First-principles data

At the r2SCAN molecular dynamics level, the recoil ejection of SiH2 from the surface of Si(111), with one H on each top Si atom, then modified (added H: 3.5 per nm²) (kick along the outward normal to the group SiH2 as a whole, which has 2 Si-Si bonds to the surface and whose Si lies 0.94 Å below the highest atom, 1.15 nm² cell at 0 K, one trajectory after a recoil of 6.554 eV) shows a normal kinetic energy of SiH₂ at 8.37 fs of 5.77 eV, a normal kinetic energy of SiH₂ at 17.48 fs of 4.15 eV, a normal kinetic energy of SiH₂ at 28.77 fs of 2.42 eV, a normal kinetic energy of SiH₂ at 43.73 fs of 1.07 eV, a normal kinetic energy of SiH₂ at 65.55 fs of 0.58 eV and a normal kinetic energy of SiH₂ at 94.15 fs of 0.45 eV.